Simulation summary

When the CrMoAs2 (010) surface (No. 26) (6.2 Å thick film) is calculated with v2-sregTM, the density of states within about 0.2 eV of the Fermi level is 0.707 states/eV per atom. When the Mg4ZnIn5 (110) surface (No. 123) (6.7 Å thick film) is calculated with PBEsol (remark: doubtful), the density of states within about 0.2 eV of the Fermi level is 0.485 states/eV per atom. When the Rh3NiGa2 (110) surface (No. 123) (8.4 Å thick film) is calculated with HSE06, the density of states within about 0.2 eV of the Fermi level is 0.254 states/eV per atom and the largest spin moment on one atom is 1.412 μB. We ran LDA on Ba4Mg3Ag (No. 123) and found that its density of states within about 0.2 eV of the Fermi level is 0.913 states/eV per atom. We ran GAM on the (010) surface of IrRh2In3 (Cmmm) (19.7 Å film) and found that its density of states within about 0.2 eV of the Fermi level is 0.461 states/eV per atom. We ran HISS on the Hf2V2C3 (001) surface (No. 12) (10.0 Å thick film) and found that its density of states within about 0.2 eV of the Fermi level is 0.184 states/eV per atom, its spin polarisation near the Fermi level is 41.56 % and its largest spin moment on one atom is 1.336 μB. We ran HSE06 on the (010) surface plane of IrSi (iridium monosilicide) (No. 14) (11.4 Å thick film) and found that its density of states within about 0.2 eV of the Fermi level is 0.190 states/eV per atom. We ran HSE06 on the VPd2NiGe2 (100) surface (No. 11) (12.4 Å thick film) and found that its density of states within about 0.2 eV of the Fermi level is 0.433 states/eV per atom.